Computed values

trigonal Mg2In2S5 (space group P-3m1, No. 164)
functional: r2SCAN+rVV10
bulk over shear modulus: 2.16
longitudinal sound speed: 4.38 km/s
transverse sound speed: 2.35 km/s
mean sound speed: 2.62 km/s
Debye temperature: 277 K
minimum lattice thermal conductivity: 0.64 W/(m K)

hexagonal Hf3Mn2In3 (space group P-62m, No. 189)
functional: DFT-r2SCAN
remark: metallic, and in good metals electrons carry most of the heat
bulk over shear modulus: 1.91
longitudinal sound speed: 3.91 km/s
transverse sound speed: 2.17 km/s
mean sound speed: 2.42 km/s
Debye temperature: 267 K
minimum lattice thermal conductivity: 0.63 W/(m K)

Tl2Sn2S3 (space group C2/c)
functional: r2SCAN+rVV10
bulk over shear modulus: 2.18
longitudinal sound speed: 2.46 km/s
transverse sound speed: 1.31 km/s
mean sound speed: 1.46 km/s
Debye temperature: 145 K
minimum lattice thermal conductivity: 0.31 W/(m K)

monoclinic sulfuric anhydride (space group P21/c, No. 14)
functional: r2SCAN+rVV10
bulk over shear modulus: 1.51
longitudinal sound speed: 3.51 km/s
transverse sound speed: 2.08 km/s
mean sound speed: 2.31 km/s
Debye temperature: 294 K
minimum lattice thermal conductivity: 0.78 W/(m K)